- CrPt [P4/mmm]: PBEsol mass density 15.35 g cm⁻³, decomposition energy (negative if stable) 122 meV/atom, density of states at the Fermi energy 0.80 per eV per atom
- Fe3Ga2 [I4/mmm]: r²SCAN mass density 8.05 g cm⁻³, decomposition energy (negative if stable) 67 meV/atom, cohesive energy Ec 3.99 eV per atom, density of states at the Fermi energy 0.47 per eV per atom
- CuZrSbO5 [P-1]: r2SCAN+rVV10 mass density 6.53 g cm⁻³, decomposition energy (negative if stable) 85 meV/atom, cohesive energy Ec 5.54 eV per atom, density of states at the Fermi energy 0.08 per eV per atom
- Mg5CrAs4 [C2/m]: r2SCAN+rVV10 mass density 3.75 g cm⁻³, decomposition energy (negative if stable) 89 meV/atom, cohesive energy Ec 3.12 eV per atom
- Cu7V2O6 [P-3]: r2SCAN+U mass density 6.73 g cm⁻³, density of states at the Fermi energy 0.156 per eV per atom
- Bi3InSe6 [P2_1/m]: r2SCAN+rVV10 mass density 6.91 g cm⁻³, cohesive energy Ec 3.12 eV per atom
- Ba4SnC3 [C2/m]: r²SCAN mass density 4.36 g cm⁻³, decomposition energy (negative if stable) 50 meV/atom, cohesive energy Ec 4.60 eV per atom
- SiTe3 [P2_1/c]: r2SCAN+rVV10 mass density 5.14 g cm⁻³, decomposition energy (negative if stable) 62 meV/atom, cohesive energy Ec 3.08 eV per atom
- NbRuIn2Sn3 [P-42_1m]: r²SCAN mass density 8.39 g cm⁻³, decomposition energy (negative if stable) 126 meV/atom, cohesive energy Ec 3.95 eV per atom, density of states at the Fermi energy 0.49 per eV per atom
- Al3B [P-3]: r²SCAN mass density 2.73 g cm⁻³, decomposition energy (negative if stable) 137 meV/atom, cohesive energy Ec 4.13 eV per atom, density of states at the Fermi energy 0.29 per eV per atom
- BiSnGeO5 [I4_1]: r2SCAN+rVV10 mass density 8.03 g cm⁻³, decomposition energy (negative if stable) 74 meV/atom, cohesive energy Ec 4.71 eV per atom
- Mg5B4 [P6/mmm]: r²SCAN mass density 2.11 g cm⁻³, decomposition energy (negative if stable) 96 meV/atom, cohesive energy Ec 3.73 eV per atom, density of states at the Fermi energy 0.23 per eV per atom
- CsTlCrGeBr6 [I4/m]: r2SCAN+rVV10 mass density 5.07 g cm⁻³, decomposition energy (negative if stable) 80 meV/atom, cohesive energy Ec 3.06 eV per atom
- CuPt2ScO6 [P42/nnm]: r²SCAN mass density 8.43 g cm⁻³, decomposition energy (negative if stable) 229 meV/atom, cohesive energy Ec 4.89 eV per atom, density of states at the Fermi energy 0.39 per eV per atom
- Mn4CN [P-6m2]: r²SCAN mass density 6.22 g cm⁻³, decomposition energy (negative if stable) 200 meV/atom, cohesive energy Ec 4.31 eV per atom, density of states at the Fermi energy 0.46 per eV per atom
- CHF3 [R3m]: optB86b-vdW mass density 1.79 g cm⁻³, decomposition energy (negative if stable) 135 meV/atom